DFT-r2SCAN run on AuAl2 (Fm-3m), fluorite-type structure, in shear on (001) along [100], other stresses relaxed (remark: the structure may change to another form before the highest stress) finished: Cauchy shear stress τ under 26.2% shear deformation = 5.01 GPa, Cauchy shear stress τ under 28% shear deformation = 4.92 GPa
RPBE run on indium monophosphide (InP) (F4̄3m), in shear on (111) along [11-2], other stresses relaxed finished: Cauchy shear stress τ under 1.4% shear deformation = 0.33 GPa, Cauchy shear stress τ under 3.5% shear deformation = 0.81 GPa, Cauchy shear stress τ under 7% shear deformation = 1.53 GPa, Cauchy shear stress τ under 10.5% shear deformation = 2.16 GPa, Cauchy shear stress τ under 14% shear deformation = 2.69 GPa, Cauchy shear stress τ under 17.5% shear deformation = 3.13 GPa
DFT-r2SCAN run on nickel monoaluminide (NiAl) (Pm3̄m), in shear on (110) along [1-11], other stresses relaxed finished: Cauchy shear stress τ under 1.4% shear deformation = 0.76 GPa, Cauchy shear stress τ under 3.5% shear deformation = 1.83 GPa, Cauchy shear stress τ under 7% shear deformation = 3.46 GPa, Cauchy shear stress τ under 10.5% shear deformation = 4.90 GPa, Cauchy shear stress τ under 14% shear deformation = 5.96 GPa, Cauchy shear stress τ under 17.5% shear deformation = 6.90 GPa
RPBE run on palladium (Pd) (Fm3̄m), in shear on (111) along [1-10], other stresses relaxed finished: Cauchy shear stress τ under 1.4% shear deformation = 0.37 GPa, Cauchy shear stress τ under 3.5% shear deformation = 0.87 GPa, Cauchy shear stress τ under 7% shear deformation = 1.38 GPa, Cauchy shear stress τ under 10.5% shear deformation = 1.62 GPa, Cauchy shear stress τ under 14% shear deformation = 1.85 GPa, Cauchy shear stress τ under 16.8% shear deformation = 1.99 GPa
DFT-r2SCAN run on lanthanum(III) oxide (La₂O₃) (P3̄m1), A-type structure, in shear on (11-20) along [0001], other stresses relaxed (remark: the indices depend on the axes' setting, which may be turned 180° about c from the usual one) finished: Cauchy shear stress τ under 21% shear deformation = 5.83 GPa, Cauchy shear stress τ under 24.5% shear deformation = 5.98 GPa, Cauchy shear stress τ under 28% shear deformation = 6.13 GPa, Cauchy shear stress τ under 31.5% shear deformation = 6.23 GPa, Cauchy shear stress τ under 35% shear deformation = 6.25 GPa, Cauchy shear stress τ under 36.8% shear deformation = 6.18 GPa
DFT-r2SCAN run on elemental silicon (Si) (Fd3̄m), ordered substitutional alloy with B occupying 1/8 of the Si sites, neutral Si7B cell of symmetry P-43m, in shear on (111) along [11-2], other stresses relaxed finished: Cauchy shear stress τ under 38.5% shear deformation = 7.85 GPa
DFT-PBEsol run on tungsten silicide (WSi₂) (I4/mmm), C11b structure, in shear on (013) along [100], other stresses relaxed finished: Cauchy shear stress τ under 19.6% shear deformation = 29.0 GPa, Cauchy shear stress τ under 21% shear deformation = 28.7 GPa, Cauchy shear stress τ under 21.9% shear deformation = 28.3 GPa, Cauchy shear stress τ under 22.8% shear deformation = 27.5 GPa, Cauchy shear stress τ under 24.5% shear deformation = 24.9 GPa
RPBE run on strontium titanium oxide (SrTiO₃) (Pm3̄m), cubic perovskite structure, in shear on (001) along [100], other stresses relaxed (remark: in r2SCAN the structure is unstable, or nearly so, even before it's strained) finished: Cauchy shear stress τ under 21% shear deformation = 22.1 GPa, Cauchy shear stress τ under 24.5% shear deformation = 24.7 GPa, Cauchy shear stress τ under 28% shear deformation = 26.1 GPa, Cauchy shear stress τ under 29.5% shear deformation = 26.2 GPa, Cauchy shear stress τ under 31.5% shear deformation = 26.0 GPa, Cauchy shear stress τ under 35% shear deformation = 24.7 GPa
DFT-PBEsol run on Ta (Im-3m), in shear on (110) along [001], other stresses relaxed finished: Cauchy shear stress τ under 1.4% shear deformation = 1.09 GPa, Cauchy shear stress τ under 3.5% shear deformation = 2.60 GPa, Cauchy shear stress τ under 7% shear deformation = 4.61 GPa, Cauchy shear stress τ under 10.5% shear deformation = 6.39 GPa, Cauchy shear stress τ under 14% shear deformation = 8.55 GPa
DFT-r2SCAN run on carborundum (SiC) (P6₃mc), 4H polytype, in shear on (11-20) along [0001], other stresses relaxed (remark: past the first instability in r2SCAN) finished: Cauchy shear stress τ under 35% shear deformation = 45.5 GPa, Cauchy shear stress τ under 36.5% shear deformation = 46.0 GPa, Cauchy shear stress τ under 38.5% shear deformation = 45.3 GPa
RPBE run on Ge (Fd-3m), in shear on (001) along [110], other stresses relaxed finished: Cauchy shear stress τ under 1.4% shear deformation = 0.73 GPa, Cauchy shear stress τ under 3.5% shear deformation = 1.81 GPa, Cauchy shear stress τ under 7% shear deformation = 3.49 GPa, Cauchy shear stress τ under 10.5% shear deformation = 5.00 GPa, Cauchy shear stress τ under 14% shear deformation = 6.36 GPa, Cauchy shear stress τ under 17.5% shear deformation = 7.43 GPa
DFT-PBEsol run on aluminium nitride (AlN) (P6₃mc), ordered substitutional alloy with S occupying 1/8 of the N sites, wurtzite structure, neutral Al8N7S cell of symmetry P3m1, in shear on (10-10) along [-12-10], other stresses relaxed finished: Cauchy shear stress τ under 21% shear deformation = 14.6 GPa, Cauchy shear stress τ under 24.5% shear deformation = 14.1 GPa
DFT-r2SCAN run on C (Fd-3m), in shear on (111) along [1-10], other stresses relaxed finished: Cauchy shear stress τ under 1.4% shear deformation = 7.35 GPa, Cauchy shear stress τ under 3.5% shear deformation = 18.3 GPa, Cauchy shear stress τ under 7% shear deformation = 36.1 GPa, Cauchy shear stress τ under 10.5% shear deformation = 53.1 GPa, Cauchy shear stress τ under 14% shear deformation = 68.8 GPa, Cauchy shear stress τ under 17.5% shear deformation = 82.7 GPa
DFT-r2SCAN run on iridium (Ir) (Fm3̄m), in shear on (001) along [100], other stresses relaxed finished: Cauchy shear stress τ under 1.4% shear deformation = 3.88 GPa, Cauchy shear stress τ under 3.5% shear deformation = 9.55 GPa, Cauchy shear stress τ under 7% shear deformation = 18.1 GPa, Cauchy shear stress τ under 10.5% shear deformation = 24.7 GPa
DFT-PBEsol run on tantalum(III) nitride (TaN) (P6̄m2), WC-type structure, in shear on (11-22) along [-1-123], other stresses relaxed finished: Cauchy shear stress τ under 21% shear deformation = 63.5 GPa, Cauchy shear stress τ under 24.5% shear deformation = 70.7 GPa, Cauchy shear stress τ under 28% shear deformation = 73.3 GPa, Cauchy shear stress τ under 29.8% shear deformation = 72.3 GPa, Cauchy shear stress τ under 31.5% shear deformation = 68.3 GPa
RPBE run on titanium disilicide (TiSi₂) (Fddd), C54 structure, axes b < a < c, in shear on (001) along [010], other stresses relaxed finished: Cauchy shear stress τ under 1.4% shear deformation = 1.50 GPa, Cauchy shear stress τ under 3.5% shear deformation = 3.70 GPa, Cauchy shear stress τ under 7% shear deformation = 7.19 GPa, Cauchy shear stress τ under 10.5% shear deformation = 10.5 GPa, Cauchy shear stress τ under 14% shear deformation = 13.7 GPa, Cauchy shear stress τ under 17.5% shear deformation = 16.4 GPa